DFT results

RPA+ on r2SCAN's orbitals run on ordered zincblende SiGe, interstitial Sn diffusion, net charge 0 (remark: r2SCAN's gap at that k-point is only 0.36 eV in one structure, and the RPA is unsure at small gaps) finished: energy barrier for migration in three dimensions = 1.11 eV
HSE06 run on niobium pentoxide (Nb2O5) (#1), S dopant on an O site, position 1a, x/a = 0.62, y/b = 0.4, z/c = 0.85 finished: trap level Et − Ev (4+/2+) = 1.85 eV, trap depth Ec − Et (4+/2+) = 1.20 eV
r2SCAN with HSE06 band edges run on silver metaphosphate (AgPO3) (#14), Cu interstitial (remark: further charges may be stable) finished: unpaired-spin count for q = +1 = 0.00, unpaired-spin count for q = 0 = 1
RPA+ on r2SCAN's orbitals run on gallium arsenide (GaAs), vacancy-mediated Si diffusion on the Ga sublattice, doubly negative (remark: r2SCAN's gap at that k-point is only 0.20 eV in one structure, and the RPA is unsure at small gaps; this method missed its lab check) finished: energy barrier for migration in three dimensions = 2.46 eV
r2SCAN with HSE06 band edges run on delafossite YCuO2 (#166), interstitial Cu, optimal growth conditions for forming the defect finished: defect formation energy ΔHD,q (q = +1, EF = EV) = 0.00 eV, defect formation energy ΔHD,q (q = 0, EF = EV) = 2.52 eV, defect formation energy ΔHD,q (q = -1, EF = EV) = 5.37 eV
r2SCAN run on intermetallic Pt3Al (#140), (110) face, top layer half a layer of Pt, then Pt finished: vacuum work function = 5.1 eV
r2SCAN+rVV10 with HSE06 band edges run on Rb2(C6HO4Cl2)2(C6H2O4Cl2)·6H2O (#2), C vacancy defect, chemical potentials from equilibrium with the compound's decomposition products, position 2i, (x, y, z) = (0.48, 0.1, 0.15) finished: defect formation energy ΔHD,q (q = +1, EF = EV) = -0.48 eV, defect formation energy ΔHD,q (q = 0, EF = EV) = -0.01 eV
r2SCAN run on Mg2Zn3SeS4 (I-4m2), (001) surface, ending in half a plane of Zn over S, Zn, S and Mg finished: Zn surface-atom displacement along the outward normal, referenced to the slab center = -1.06 Å
r2SCAN run on Nb7Co6 (R-3m), (01-12) surface, ending in NbCo2 over Nb finished: vacuum work function = 4.4 eV
r2SCAN run on intermetallic TbGa (#63), (001) face, top layer TbGa, then TbGa finished: vacuum work function = 3.3 eV
r2SCAN+rVV10 run on Hf2AsTe2 (#166) finished: computed energy gap including spin-orbit interaction = 0.00 eV
r2SCAN+rVV10 with HSE06 band edges run on Cu2CdGeTeSe3 (#8), F dopant on a Se site, Wyckoff 2a (0.89, 0, 0.75), at the chemical potential limit that most favors the defect finished: defect formation energy ΔHD,q (q = +1, EF = EV) = 1.05 eV, defect formation energy ΔHD,q (q = -1, EF = EV) = 1.93 eV